{"compound": "monoclinic O6Sr2TiZr", "space_group": "C2/m", "system": "neutral Zr vacancy (VZr), 40-atom cell", "method": "r2SCAN", "mean radial shift ⟨Δr⟩ of the defect's first neighbours (negative if inward) [Å]": 0.069, "maximum displacement of a host atom from its unrelaxed position [Å]": 0.257}
{"compound": "triclinic AgCr3O8", "space_group": "P-1", "system": "neutral Cr vacancy (VCr) (4-fold site), 36-atom cell", "method": "r2SCAN", "mean radial shift ⟨Δr⟩ of the defect's first neighbours (negative if inward) [Å]": 0.157, "maximum displacement of a host atom from its unrelaxed position [Å]": 1.143}
{"compound": "orthorhombic CoCuNiO4", "space_group": "Imma", "system": "neutral Cu vacancy (VCu), 28-atom cell", "method": "r2SCAN", "mean radial shift ⟨Δr⟩ of the defect's first neighbours (negative if inward) [Å]": 0.039, "maximum displacement of a host atom from its unrelaxed position [Å]": 0.043}
{"compound": "VNCl4", "space_group": "P-1", "system": "neutral N vacancy, 36-atom cell", "method": "r2SCAN+D3(BJ)", "mean radial shift ⟨Δr⟩ of the defect's first neighbours (negative if inward) [Å]": -0.539, "maximum displacement of a host atom from its unrelaxed position [Å]": 0.979}
{"compound": "La2Au4AgGe3", "space_group": "P-4m2", "system": "neutral Ge vacancy (5-fold site), 30-atom cell", "method": "r2SCAN", "remark": "doubtful: a reported test of magnetic order or of stability may not show what is said of it", "mean radial shift ⟨Δr⟩ of the defect's first neighbours (negative if inward) [Å]": -0.452, "maximum displacement of a host atom from its unrelaxed position [Å]": 1.752}
{"compound": "trigonal N4Y3Zr2", "space_group": "P-3m1", "system": "neutral antisite Zr on the Y sublattice (ZrY) (6-fold site), 36-atom cell", "method": "r2SCAN", "mean radial shift ⟨Δr⟩ of the defect's first neighbours (negative if inward) [Å]": -0.093, "maximum displacement of a host atom from its unrelaxed position [Å]": 0.094}
{"compound": "tetragonal AlAsInP", "space_group": "P-4m2", "system": "neutral antisite Al on the As sublattice (AlAs), 32-atom cell", "method": "r2SCAN", "mean radial shift ⟨Δr⟩ of the defect's first neighbours (negative if inward) [Å]": 0.077, "maximum displacement of a host atom from its unrelaxed position [Å]": 0.131}
{"compound": "tetragonal AuPd4Zn5", "space_group": "P4/mmm", "system": "neutral antisite Zn on the Au sublattice (ZnAu), 40-atom cell", "method": "r2SCAN", "mean radial shift ⟨Δr⟩ of the defect's first neighbours (negative if inward) [Å]": -0.015, "maximum displacement of a host atom from its unrelaxed position [Å]": 0.023}
{"compound": "YMn8Fe4", "space_group": "I4/mmm", "system": "neutral Fe-on-Mn antisite (14-fold site), 26-atom cell", "method": "r2SCAN", "mean radial shift ⟨Δr⟩ of the defect's first neighbours (negative if inward) [Å]": -0.082, "maximum displacement of a host atom from its unrelaxed position [Å]": 0.082}
{"compound": "triclinic F3Na2O4SV", "space_group": "P-1", "system": "neutral Na vacancy (Vac_Na) (next to 2 F and 5 O), 44-atom cell", "method": "r2SCAN", "mean radial shift ⟨Δr⟩ of the defect's first neighbours (negative if inward) [Å]": 0.104, "maximum displacement of a host atom from its unrelaxed position [Å]": 0.319}
{"compound": "rhombohedral MgSn2", "space_group": "R32", "system": "neutral Sn vacancy (VSn) (next to 4 Mg and 8 Sn), 24-atom cell", "method": "PBEsol", "mean radial shift ⟨Δr⟩ of the defect's first neighbours (negative if inward) [Å]": -0.067, "maximum displacement of a host atom from its unrelaxed position [Å]": 0.131}
{"compound": "LuPO4", "space_group": "I41/a", "system": "neutral O vacancy, 24-atom cell", "method": "r2SCAN", "mean radial shift ⟨Δr⟩ of the defect's first neighbours (negative if inward) [Å]": -0.159, "maximum displacement of a host atom from its unrelaxed position [Å]": 0.161}
{"compound": "orthorhombic Cd3MgSeTe3", "space_group": "Pmm2", "system": "neutral Cd vacancy (VCd) (site 2 of 3), 32-atom cell", "method": "r2SCAN", "mean radial shift ⟨Δr⟩ of the defect's first neighbours (negative if inward) [Å]": -0.127, "maximum displacement of a host atom from its unrelaxed position [Å]": 0.250}
{"compound": "trigonal HfMo2N4Nb", "space_group": "P3m1", "system": "neutral antisite Nb on the Hf sublattice (NbHf), 32-atom cell", "method": "r2SCAN", "mean radial shift ⟨Δr⟩ of the defect's first neighbours (negative if inward) [Å]": 0.002, "maximum displacement of a host atom from its unrelaxed position [Å]": 0.042}
{"compound": "cubic Co8FeS8", "space_group": "Fm-3m", "system": "neutral antisite Co on the S sublattice (CoS) (5-fold site), 34-atom cell", "method": "PBEsol", "mean radial shift ⟨Δr⟩ of the defect's first neighbours (negative if inward) [Å]": 0.044, "maximum displacement of a host atom from its unrelaxed position [Å]": 0.116}
{"compound": "Ti3GaN2", "space_group": "P63/mmc", "system": "neutral Ga vacancy, 48-atom cell", "method": "r2SCAN", "mean radial shift ⟨Δr⟩ of the defect's first neighbours (negative if inward) [Å]": -0.014, "maximum displacement of a host atom from its unrelaxed position [Å]": 0.069}
{"compound": "Hf3ZrO8", "space_group": "I-42m", "system": "neutral O vacancy (next to 1 Hf and 1 Zr), 24-atom cell", "method": "r2SCAN", "remark": "doubtful: the result may have an error that comes from the set-up or the analysis", "mean radial shift ⟨Δr⟩ of the defect's first neighbours (negative if inward) [Å]": -0.070}
{"compound": "tetragonal In3Mg5Sr2", "space_group": "P-4m2", "system": "neutral antisite In on the Sr sublattice (InSr), 30-atom cell", "method": "r2SCAN", "mean radial shift ⟨Δr⟩ of the defect's first neighbours (negative if inward) [Å]": -0.052, "maximum displacement of a host atom from its unrelaxed position [Å]": 0.288}
{"compound": "trigonal CaSiSr", "space_group": "P31m", "system": "neutral antisite Ca on the Sr sublattice (CaSr), 27-atom cell", "method": "PBEsol", "mean radial shift ⟨Δr⟩ of the defect's first neighbours (negative if inward) [Å]": -0.025, "maximum displacement of a host atom from its unrelaxed position [Å]": 0.042}
{"compound": "rhombohedral Cu2Mg4Y", "space_group": "R-3m", "system": "neutral antisite Y on the Mg sublattice (YMg) (4-fold site), 28-atom cell", "method": "r2SCAN", "mean radial shift ⟨Δr⟩ of the defect's first neighbours (negative if inward) [Å]": 0.115, "maximum displacement of a host atom from its unrelaxed position [Å]": 0.199}
{"compound": "rhombohedral BrMo3S3", "space_group": "R-3", "system": "neutral S vacancy (VS), 28-atom cell", "method": "r2SCAN", "mean radial shift ⟨Δr⟩ of the defect's first neighbours (negative if inward) [Å]": 0.041, "maximum displacement of a host atom from its unrelaxed position [Å]": 0.104}
{"compound": "Ga5Al3N4P4", "space_group": "R3m", "system": "neutral P vacancy (next to 1 Al and 3 Ga), 48-atom cell", "method": "r2SCAN", "mean radial shift ⟨Δr⟩ of the defect's first neighbours (negative if inward) [Å]": -0.421, "maximum displacement of a host atom from its unrelaxed position [Å]": 1.257}
{"compound": "tetragonal FeK2O6Ti", "space_group": "P4mm", "system": "neutral Fe vacancy (VFe), 40-atom cell", "method": "r2SCAN", "mean radial shift ⟨Δr⟩ of the defect's first neighbours (negative if inward) [Å]": -0.403, "maximum displacement of a host atom from its unrelaxed position [Å]": 1.861}
{"compound": "orthorhombic Cd2S3SeZn2", "space_group": "Fmm2", "system": "neutral S vacancy (VS) (site 2 of 2), 32-atom cell", "method": "HSE06", "mean radial shift ⟨Δr⟩ of the defect's first neighbours (negative if inward) [Å]": -0.077, "maximum displacement of a host atom from its unrelaxed position [Å]": 0.588}